Crystal & Space group & System & Functional & Remark & Result & measured \\
\hline
ScTaPb2Ge2 & #5 & (100) in-plane biaxial strain of +4.5% & MS2 & - & computed band gap 0.0 eV & - \\
Na3BiSbCl9 & P3m1 & - & HSE06@PBE & - & computed band gap 3.3 eV & - \\
Ta3VO8 & P2/m & +2% biaxial strain in the (001) plane, other dimensions held & PBE & doubtful & energy relative to the unstrained cell 11.47 meV/atom & - \\
LaNbO4 & Pmc21 & - & PBEsol+U & - & hole mass (harmonic mean over directions) 1.251 m_e & - \\
phenacite-type trigermanium tetranitride & - & P63 before optimization & PBE & - & density 5.054 g/cm³; mean distance to the nearest neighbour 1.860 Å; lattice constant a 8.157 Å; lattice constant c 3.124 Å; shortest distance from Ge to another atom 1.858 Å & a = 8.032, c = 3.078 Å (β); Ge3N4 (hexagonal): density = 5.25 g/cm³ (powder, 298 K) \\
HfTa2C2Si & #156 & shear strain of +4.5% between the [0001] and [1-100] directions & PBE & - & density of states within about 0.2 eV of the Fermi level 0.416 states/eV per atom; energy relative to the unstrained cell 7.076 meV/atom; shear stress 4.524 GPa & - \\
NaLiCo2O4 & #25 & under uniaxial strain of -0.8% in the [001] direction & PBEsol & - & volume 9 Å³ per atom & - \\
Ca3PbF8 & #65 & - & PBE & - & electron effective mass 1.25 electron masses & - \\